PBEsol gives AlN (F-43m) (in tension along [111], other stresses relaxed) (remark: not checked against measurements) an engineering strain at the peak of the tensile stress–strain curve of 15 %. PBEsol predicts that MgF2 (P4_2/mnm) (rutile structure, uniaxial tensile stress along [100]) (remark: not checked against measurements) has an engineering strain at the peak of the tensile stress–strain curve of 25 %.